compound	symmetry	system	theory	remark	result
H-passivated Si(001)-(2×1) with rebonded SB step edges	-	reaction SiH2(g) + H* → SiH3* (insertion in a surface bond) at a surface Si atom that is rebonded to a step, 4.73 nm² surface cell	rev-vdW-DF2//r2SCAN+rVV10	not checked against measurements; a structure isn't fully relaxed	reaction energy with the separated reactants as the zero of energy, to the product -2.75 eV
the gas-phase dissociative electron attachment e⁻ + BH2(OEt) → BH2 + OEt⁻	-	-	PBE0-D3(BJ)//ωB97X-D3(BJ)	not checked against measurements	0 K thermochemical limit for the reaction 4.31 eV
Li$_2$CdGe	No. 225	r²SCAN geometry	DFT-HSE06	the lattice has imaginary phonons at 295 K in one or more functionals	ballistic-limit conductance per cross-sectional area, current crossing the (001) plane 0.566 ×10¹⁵ S/m²; ballistic-limit conductance per cross-sectional area, current crossing the (110) plane 0.621 ×10¹⁵ S/m²; ballistic-limit conductance per cross-sectional area, current crossing the (111) plane 0.626 ×10¹⁵ S/m²
beta-Si$_3$N$_4$	-	(O$_{\mathrm{N}}$ + V$_{\mathrm{N}}$) complex, charge 0, on the N site with 3 Si at 1.73 Å and the N site with 3 Si at 1.73 to 1.74 Å, atom: N with 3 Si at 1.71 to 1.72 Å, 3.1 Å from the defect	r2SCAN ΔSCF	such values missed their lab check	ΔE$_B$(N 1s) relative to the same site in the perfect lattice -0.56 eV; N 1s binding energy minus its site-averaged value in the defect-free lattice -0.46 eV; initial-state contribution to the N 1s core-level shift relative to the same site in the perfect crystal -0.50 eV; final-state relaxation contribution to the N 1s BE shift from the perfect-lattice value at the same site -0.06 eV
a 6-atom W cluster on bare AlN(10-10)	-	lowest heaped or upright form	r2SCAN+rVV10	-	minimum intra-cluster W-W bond length 2.31 Å; shortest bond length to surface N 2.00 Å; net atomic charge summed over the cluster, Bader method 0.44 e; μ$_{spin}$(cluster), Hirshfeld 0.1 Bohr magnetons; cluster/support interaction energy with the isolated cluster kept at its adsorbed geometry (positive for attraction) 11.68 eV
trimethyl(pyrrolidino)silane adsorbed on Si0.5Ge0.5(100)-(2×1), with one H on each dimer atom	-	adsorbed without dissociation, 0.82/nm²	r2SCAN+rVV10	not checked against measurements; one random arrangement of the alloy	energy of adsorption, negative when adsorption is favorable -0.52 eV
wurtzite AlN with 4.17% Lu on the cation sublattice	-	zero stress, one Al$_{46}$Lu$_2$N$_{48}$ SQS supercell, best unconstrained minimum-energy path found for switching 48 f.u.	DFT-PBEsol	not checked against measurements	energy barrier for polarization reversal 84.3 meV per formula unit
MgO	Fm-3m	Ga migration by the vacancy mechanism, path: the lowest for long-range travel, on Mg's site, paired with a vacancy of Mg, charge -1	DFT-HSE06	a rival form or path lies close; not checked against measurements	lowest principal value of the elastic dipole difference, saddle point minus orientation-averaged ground state (positive = expansive) -2.2 eV; middle eigenvalue of ΔP = P$_{saddle}$ − ⟨P$_{ground}$ state⟩, with ⟨ ⟩ the average over orientations (positive for lattice expansion) 0.7 eV; largest principal value of the saddle-point elastic dipole tensor relative to the orientationally averaged ground-state dipole tensor (positive for lattice expansion) 14.4 eV
gas-phase dissociative electron attachment e⁻ + guan → (CH3)2CHNC(N(CH3)2)NC(CH3)2 + H⁻	-	parent molecule: the neutral radical of the N,N'-diisopropyl-2-dimethylamidoguanidinato ligand	PBE0-D3(BJ)//ωB97X-D3(BJ)	not checked against measurements	0 K thermochemical limit for the reaction 0.57 eV
an adlayer of atomic C on Ru(10-15)	-	1.35 nm² cell	rev-vdW-DF2	-	adsorbate formation energy averaged over the layer, 0.7 nm⁻², with chemical potentials set by CH$_4$(g) and H$_2$(g) 1.03 eV; adsorbate formation energy averaged over the layer, 3.0 nm⁻², with chemical potentials set by CH$_4$(g) and H$_2$(g) 1.14 eV
the gas-phase dissociative electron attachment e⁻ + VBr2 → VBr + Br⁻	-	-	r2SCAN-D4//ωB97X-D3(BJ)	not checked against measurements	0 K thermochemical limit for the reaction 0.80 eV
polar orthorhombic (Pca21) Hf0.5Zr0.5O2 with Sn on 18.8% of the cation sites	-	stress-free, one quasi-random Hf13Zr13Sn6O64 cell	r2SCAN+rVV10	-	average clamped static dielectric constant 23.2; static dielectric constant for E ∥ a (long axis), clamped cell 18.8; static dielectric constant along b at fixed strain 24.1; ε$_{cc}$(0) at fixed strain, c being the polar axis 26.6